the reaction CHC(C)CH* → CHCC* + CH* on Mo(111) by harmonic transition-state theory on rev-vdW-DF2 (remark: this method missed its lab check on barriers; the barrier may be too low, as DFT didn't follow the whole path) → log10 k_fwd (s⁻¹) at 200 °C 5.7, log10 k_fwd (s⁻¹) at 300 °C 7.1, log10 k_fwd (s⁻¹) at 400 °C 8.0, log₁₀(k_−1/s⁻¹), reverse step, per site with θ = 1 for each reacting adsorbate, T = 300 °C 3.7
the reaction CHCHCCH* → CHCCHC* + H* on Ru(10-15) by harmonic transition-state theory on optB88-vdW//rev-vdW-DF2 (remark: the same calculation in rev-vdW-DF2 missed its lab check on barriers) → log10 k_fwd (s⁻¹) at 200 °C 10.3, log10 k_fwd (s⁻¹) at 300 °C 10.8, log10 k_fwd (s⁻¹) at 400 °C 11.2, log₁₀(k_−1/s⁻¹), reverse step, per site with θ = 1 for each reacting adsorbate, T = 300 °C 8.4